First-principles data

| compound | space group | case | method | remark | result |
|---|---|---|---|---|---|
| tetragonal (P42/nmc) HfO2 with Tb on 6.25% of the cation sites and compensating vacancies on 1.56% of the O sites | - | stress-free, one quasi-random Hf30Tb2O63 cell | r2SCAN+rVV10 | - | ρ 10.450 g/cc; effective frequency of the polar lattice vibrations 162 cm^-1 |
| cubic Al$_{3}$Sc | Pm$\bar{3}$m | randomly distributed P_Al substitutional defects, defect-to-lattice-site ratio 5.8:100, corresponding to 8% of the aluminum positions | PBEsol | - | mass density 3.14 g/cc; volume change relative to the perfect crystal with the same number of lattice sites (uncertainty at least 0.5 percentage points) -1.2 % |
| solid Co2(C11H28Si4)(CO)6 (C11H28Si4 has SMILES C#C[Si]([Si](C)(C)C)([Si](C)(C)C)[Si](C)(C)C) | - | molecular solid, Pbca (No. 61), 8 formula units per unit cell | rev-vdW-DF2 | - | mass density 1.408 g/cc; minimum cell length 12.580 Å; second-smallest lattice parameter, median(a, b, c) 14.252 Å; largest of the lattice parameters a, b and c 29.398 Å |
| amorphous Ru36Al24N40 | - | melt-quenched | PBEsol | some light atoms bonded to each other; its elements have begun to separate, so it may depend on the cell's size; a learned potential made the glass | ρ 6.63 g/cc |
| solid Lu(C10H10F7O2)3(bipy) (C10H10F7O2 has SMILES CC(C)(C)C(=O)C=C([O-])C(F)(F)C(F)(F)C(F)(F)F) | - | molecular solid in P21/c, primitive cell of 4 formula units, assumed to pack like the corresponding dysprosium compound | rev-vdW-DF2 | - | mass density 1.773 g/cc; unique-axis cell parameter 20.298 Å |
| hexagonal Co | P6$_{3}$/mmc | randomly distributed O interstitials, 3.1 per 100 host sites, ferromagnetic initial configuration | PBEsol | - | mass density 9.30 g/cc; volume change relative to the perfect crystal with the same number of lattice sites (uncertainty at least 0.5 percentage points) 2.7 % |
| cubic Rh | Fm$\bar{3}$m | randomly distributed F_Rh substitutional defects, c = 2.9/100 per lattice site | PBEsol | many defects may have changed form on relaxing | mass density 12.4 g/cc; volume change relative to the perfect crystal with the same number of lattice sites (uncertainty at least 0.5 percentage points) -0.2 % |
| cubic Ir | Fm$\bar{3}$m | randomly distributed Mo_Ir substitutional defects, c = 2.9/100 per lattice site | PBEsol | - | mass density 22.3 g/cc; volume change relative to the perfect crystal with the same number of lattice sites (uncertainty at least 0.5 percentage points) 0.2 % |
| RuAl | Pm-3m | randomly placed interstitial B atoms, 2.8 per 100 lattice sites | PBEsol | - | mass density 7.92 g/cc; volume change relative to the perfect crystal with the same number of lattice sites (uncertainty at least 0.5 percentage points) 2.3 % |
| cubic Cu | Fm$\bar{3}$m | randomly distributed Rh_Cu substitutional defects, c = 12.0/100 per lattice site | PBEsol | - | mass density 9.75 g/cc; volume change relative to the perfect crystal with the same number of lattice sites (uncertainty at least 0.5 percentage points) 3.2 % |
| wz-GaN:Zn,Mo with 37.5% Zn and 12.5% Mo as percentages of all cation sites | - | σ = 0, single SQS configuration, Ga$_{24}$Zn$_{18}$Mo$_{6}$N$_{48}$ | r2SCAN+rVV10 | only r2SCAN+rVV10 found the lowest electronic state | ρ 5.988 g/cc |
| ZnO (wurtzite), Co content 33.3% of cation sites | - | σ = 0, single SQS configuration, Zn$_{32}$Co$_{16}$O$_{48}$ | r2SCAN+rVV10 | an electronic state is unsure | ρ 5.622 g/cc |